With PBEsol on r2SCAN+rVV10 geometries, we obtain for an unsupported 6-cation-layer HfO2 (001) slab cleaved from the antipolar Pbca phase (indexed on a 10.0 × 5.2 × 5.0 Å cell, bare, doped with 1 Si for Hf per 52 Å² cell, dopants in the second cation layer) (remark: not checked against measurements; includes a lasting rearrangement of the host) a dissolution energy of SiO2 (α-cristobalite) with formation of monoclinic HfO2 of 0.463 eV per Si and a vacuum-level step change ΔΔE_vac (doped minus undoped, dopant side minus opposite side) of -0.30 eV. With r2SCAN on r2SCAN+rVV10 geometries, we obtain for a free-standing (101) slab of tetragonal (P42/nmc) ZrO2 with 6 cation layers (indexed on a 3.6 × 3.6 × 5.2 Å cell, with 2 H2O taken up on each face, doped with 1 Si for Zr per 45 Å² cell, dopants in the middle layers) (remark: not checked against measurements) a dissolution energy of SiO2 (α-cristobalite) with formation of monoclinic ZrO2 of 1.144 eV per Si.